Simulation summary

1. chlorine loss from adsorbed SiClF2 (SiClF2* → SiF2* + Cl*) on the Ni/Si-terminated NiSi(010) slab with bulk axes b < a < c: rev-vdW-DF2 (remark: not checked against measurements) reaction energy with each species adsorbed separately -0.42 eV
2. isolated neutral Tl–Bi atom pair, lowest electronic state found, head-on collision, vs. center-of-mass energy: scalar-relativistic PBE0 (remark: not checked against measurements; lacks spin-orbit coupling, which matters here) minimum internuclear distance at a collision energy of 1 eV 2.252 Å, minimum internuclear distance at a collision energy of 3 eV 2.106 Å, minimum internuclear distance at a collision energy of 10 eV 1.867 Å, minimum internuclear distance at a collision energy of 30 eV 1.619 Å, minimum internuclear distance at a collision energy of 100 eV 1.338 Å